DFT results

Task: estimate the GFN1-xTB (tight binding) result for Al5InP5Sb in Cm, no. 8.
Answer: mean atomic volume 22.6 Å³/atom

Q: What does TM give for Al2ZnB6 in P6/mmm, no. 191 (P6/mmm ordered phase, 50% dissimilar pairs)?
A: The mean atomic volume is 8.5 Å³/atom.

Q: What does DFT (PBEsol) give for Al2Ag3Ni2Nb in P3m1, no. 156?
A: The mean atomic volume is 15.1 Å³/atom.

Task: estimate the r2SCAN meta-GGA result for Co5CuMo2 in Amm2, no. 38 (remark: doubtful: a missing or small moment may come from starting with too little spin, or none).
Answer: mean atomic volume 11.4 Å³/atom